At the GGA-PBEsol level, Ta2NiSi3 (space group Fmmm) shows a N(E) within ~0.4 eV of EF of 0.487 states/eV per atom.
At the HSE06 hybrid DFT level, CsTlLi2Br4 (space group I-42m) shows a computed Eg of 4.54 eV.
At the PET-MAD-S 1.6 (machine-learned potential) level, Cd2SnS2Te (space group I4/mmm) shows a heat of formation of -0.46 eV atom⁻¹.
According to r2SCAN meta-GGA, ZrAuF6 (space group Fm-3m) has a lattice constant a of 8.520 angstrom, a calculated density of 4.319 g/cm^3 and a nearest-neighbor distance averaged over all atoms of 2.042 angstrom.
At the SevenNet-l3i5+D3(BJ) (machine-learned potential) level, Hf2TeSeH2Br2 (space group Pm) shows a compression modulus of 65 GPa.
According to r2SCAN+D3(BJ), C6H14N4O6 (space group P21/c) has a computed smallest direct gap of 3.555 eV.
According to GAM, Sr2Au2PAs (space group P-6m2) has a second-order elastic constant C44 of 21.22 GPa, a Poisson's ratio (Voigt–Reuss–Hill average) of 0.258, a polycrystalline longitudinal elastic wave velocity vl of 3.458 km s⁻¹, an isotropic aggregate VS of 1.975 km s⁻¹ and a Debye temperature from elastic constants of 222.3 K.
According to SevenNet-0 (machine-learned potential), La3Au2Si4 (space group C2/m) has a heat of formation of -0.87 eV atom⁻¹.
According to r2SCAN meta-GGA, Ag2SrO2 (space group P-3m1) has a second-order elastic constant C33 of 110.5 GPa, a second-order elastic constant C44 of 39.47 GPa, a Poisson's ratio (Voigt–Reuss–Hill average) of 0.354, a polycrystalline longitudinal elastic wave velocity vl of 4.407 km s⁻¹, an isotropic aggregate VS of 2.094 km s⁻¹ and a Debye temperature from elastic constants of 278.8 K.
According to r2SCAN+SOC, CoIn2 (space group Fddd) (+0.75% uniaxial strain along [001]) (remark: doubtful: the average over energy may be far from the value at the Fermi level itself, and can even change the other way) has a N(E) within ~0.4 eV of EF of 0.866 states/eV per atom.
According to DFT-LDA, Nb2Co2GaBi (space group I-42d) has a computed Eg of 0.89 eV.
According to vdW-DF2, Mo3AlC2 MAX phase (remark: doubtful: it includes the strain energy of another functional's geometry) has a heat of formation of 0.01 eV atom⁻¹.
At the GGA-PBEsol level, IrSn (space group P21/c) shows a heat of formation of -0.08 eV atom⁻¹.
According to DFT-LDA, VMo2S4Te2 (space group P3m1) has a magnetic moment of 0.06 Bohr magnetons per atom.
According to rev-vdW-DF2, Ti4MnSe8 (space group R-3m) has a N(E) within ~0.4 eV of EF of 0.552 states/eV per atom, a spin polarization around the Fermi energy of 2.75 % and a largest single-site spin moment (m_max) of 3.944 Bohr magnetons.
According to MS2, SrAg3Ga2 (space group P6/mmm) has an atomic volume of 20.5 Å3/atom.